compound	case	method	remark	result
W(110) (clean surface)	tris(methylcyclopentadienyl)yttrium adsorbed, 1.13 nm² cell, gas at 10 Pa	transition-state theory on rev-vdW-DF2//r2SCAN+rVV10	this method missed its lab check on desorption; crowded by its periodic images; the adsorbed molecule has a nearly broken bond	log10 of the equilibrium fractional coverage by the intact molecule at 250 °C, ignoring reactions 0.0
chlorinated (-111) face of monoclinic-phase HfO2 with 2.3 singly coordinated and 6.9 bridging Cl ligands per nm²	(cyclopentadienyl)tris(dimethylamido)hafnium adsorbed, 1.31 nm² cell, gas at 10 Pa	transition-state theory on rev-vdW-DF2//r2SCAN+rVV10	not checked against measurements; includes the strain of a crowded layer	log10 of the equilibrium fractional coverage by the intact molecule at 250 °C, ignoring reactions -9.6
a-SiO2 with a surface OH coverage of 4.1 per nm²	tricarbonyl(trimethylenemethane)ruthenium adsorbed on a full inhibitor layer of 1,3-diisopropylimidazol-2-ylidene (bound by IiPr + H* → C9H17N2*; 0.7 per nm²), 1.45 nm² cell, gas at 10 Pa	transition-state theory on rev-vdW-DF2//r2SCAN+rVV10	not checked against measurements; one patch of a glass that a learned potential made; the slab has a lower form; with estimated vibrations	log10 of the equilibrium fractional coverage by the intact molecule at 250 °C, ignoring reactions -8.7
TiN(100) (clean surface)	MoCl5 adsorbed on a full inhibitor layer of acetone (bound by acetone → C3H5O* + ½ H2; 3.4 per nm²), less one molecule per cell,, 1.78 nm² cell, gas at 10 Pa	transition-state theory on optB88-vdW//r2SCAN+rVV10	not checked against measurements; with estimated vibrations	log10 of the equilibrium fractional coverage by the intact molecule at 400 °C, ignoring reactions 0.0
Cu(111) (clean surface)	RuO4 adsorbed on a full inhibitor layer of thiophene (bound by thiophene → C4H3S* + ½ H2; 4.7 per nm²), less one molecule per cell,, 1.48 nm² cell, gas at 10 Pa	transition-state theory on optB88-vdW//r2SCAN+rVV10	not checked against measurements; with estimated vibrations	log10 of the equilibrium fractional coverage by the intact molecule at 250 °C, ignoring reactions 0.0
Ru(0001) (clean surface)	tetrakis(dimethylamido)hafnium adsorbed on a full inhibitor layer of p-toluidine (bound by toluidine → C7H8N* + ½ H2; 1.9 per nm²), 1.57 nm² cell, gas at 10 Pa	transition-state theory on rev-vdW-DF2//r2SCAN+rVV10	not checked against measurements; with estimated vibrations	log10 of the equilibrium fractional coverage by the intact molecule at 250 °C, ignoring reactions -9.2